DFT results

| Formula | Space group | Functional | Result |
|---|---|---|---|
| B3AsSe2 | R3m, rhombohedral | r2SCAN+rVV10 | magnetic moment 0.00 μB/atom |
| Co3Mn | I4/mmm, tetragonal | r²SCAN | volume 11.5 Å³/atom |